Q: What does LDA+SOC give for Cr$_2$LaSi$_2$C (space group P4/mmm)?
A: The N(E) within ~0.4 eV of E$_F$ is 0.774 states/eV per atom.

Q: What does vdW-DF-cx give for ordered MgSe$_{0.5}$Te$_{0.5}$ (space group R3m) ((0001) plane strained biaxially by -1.2%)?
A: The energy difference ΔE with respect to the unstrained lattice is 2.013 meV per atom and the average in-plane normal stress (+ tensile, − compressive) is -0.874 GPa.

Q: What does optB86b-vdW give for AgHf (space group P2$_1$/m)?
A: The theoretical energy gap is 0.00 eV.

Task: estimate the r2SCAN+D3(BJ) result for Cu$_2$BeGeTe$_2$Se$_2$ (space group C2).
Answer: theoretical energy gap 0.18 eV

Q: What does PET-OMat-S (machine-learned potential) give for Ti$_2$Si$_3$ (space group P6$_3$/mmc)?
A: The incompressibility is 109 GPa.

Task: estimate the HSE06 result for Co2Ni4AlGe5 (space group I4/mmm).
Answer: ΔH$_f$ -0.13 eV per atom

Task: estimate the r2SCAN result for ZnNiRhHf (space group I-4m2).
Answer: ΔH$_f$ -0.62 eV per atom

Q: What does r2SCAN give for GaInAsSb (space group P4mm) ((001) plane strained biaxially by +1.5%)?
A: The V/N is 26.5 Å³ per atom.

Task: estimate the BEEF-vdW result for CaRh2GeP (space group I4mm).
Answer: V/N 17.3 Å³ per atom

Task: estimate the MS1 result for In$_3$ZnBa (space group I4mm).
Answer: V/N 27.3 Å³ per atom

Task: estimate the HSE06 result for SnGeSeTe (space group R3m) (at 1 GPa).
Answer: theoretical energy gap 0.61 eV

Q: What does r2SCAN give for In$_5$N$_4$As (space group I-4m2)?
A: The theoretical density is 6.607 g/cm^3, the average nearest-neighbour interatomic distance is 2.226 angstrom, the unit-cell parameter a is 3.686 angstrom, the lattice parameter c is 26.09 angstrom and the average first-shell bond length around the In site is 2.190 angstrom.